First-principles data

formula & symmetry & case & functional & remark & result \\
\hline
AlCuHf2 & #47 & - & BEEF-vdW & - & wavenumber of the lowest-lying optical phonon at the Brillouin zone centre (negative if imaginary) 86.25 cm⁻¹ \\
monoclinic Cu2GeS3 & Cc & +1% biaxial strain in the (010) plane & r²SCAN & without LO-TO splitting & highest optical phonon frequency at Γ 391 cm⁻¹ \\
In2NP4Sc3 & #8 & - & PBEsol & - & heat of formation -0.82 eV atom⁻¹ \\
Ag3K3Sb2 & #166 & - & PBEsol & - & heat of formation -0.31 eV atom⁻¹ \\
IrTa3 & #223 & - & r²SCAN & - & bulk modulus K 260 GPa \\
InGa2Al3As4BiSb & Cm & - & PBEsol & - & transverse sound velocity v_t of the polycrystalline aggregate 2.447 km/s; θ_D from the mean sound velocity 274.0 K \\
Au4Cs5I2Rb & #12 & - & HSE06 & - & average distance d_avg from Cs to the 6 nearest atoms 3.786 Å; average distance d_avg from Rb to the 6 nearest atoms 3.686 Å \\
FrLuSe2 & #166 & - & PET-MAD-S 1.6+D3(BJ) (machine-learned potential) & - & heat of formation -1.86 eV atom⁻¹ \\
Ba4SSe3 & #65 & -1.2% (100) biaxial strain & PBEsol & - & strain energy per atom 2.463 meV atom⁻¹; average in-plane normal stress (+ tensile, − compressive) -0.977 GPa \\
Nb3Se2Te4 & #156 & at 1 GPa & r2SCAN+rVV10 & without LO-TO splitting & highest optical phonon frequency at Γ 280 cm⁻¹ \\
As2B3Sb & #44 & ε_[010] = +3%, uniaxial & MACE-MPA-0 (machine-learned potential) & - & atomic volume 15.4 Å3/atom \\
HfPt2Se5Te & #156 & -0.8% (0001) biaxial strain & r2SCAN+D3(BJ) & - & strain energy per atom 1.353 meV atom⁻¹; average in-plane normal stress (+ tensile, − compressive) -1.202 GPa \\
FrI4K3 & #65 & - & PET-MAD-S 1.6 (machine-learned potential) & - & atomic volume 49.6 Å3/atom \\
AlAs6Ga2In3 & #25 & - & PET-OMat-S (machine-learned potential) & without LO-TO splitting & highest optical phonon frequency at Γ 343 cm⁻¹ \\
Sc3As2S & P-3m1 & - & PBEsol & - & near-Fermi-level density of states (DOS, window half-width ≈ 0.2 eV) 0.297 states/eV per atom \\
BiNa2SeTe3Y & #6 & +2% (010) biaxial strain & PET-MAD-S 1.6 (machine-learned potential) & - & strain energy per atom 4.062 meV atom⁻¹; average in-plane normal stress (+ tensile, − compressive) 1.037 GPa \\
CuNO3 & R-3c & - & MACE-MPA-0+D3(BJ) (machine-learned potential) & - & atomic volume 10.3 Å3/atom \\
CaCdZnO3 & P21/m & - & r2SCAN+rVV10 & - & calculated band gap 1.92 eV \\
ClSbSe & #11 & - & LDA & - & atomic volume 26.5 Å3/atom \\
C2NNbZr2 & #139 & - & BEEF-vdW & - & atomic volume 12.3 Å3/atom \\
V2FePd5 & I4/mmm & on the lattice of Co2FePd5 & HSEsol & - & max. atomic spin moment m_s 3.834 μ_B \\
VZn3 & #221 & - & r2SCAN+D3(BJ)-ATM & - & heat of formation -0.08 eV atom⁻¹ \\
C6Mo3TiV2 & #156 & - & HSE06 & - & calculated band gap 0.00 eV \\
BePb2S3 & #71 & - & PBEsol & - & calculated band gap 0.00 eV \\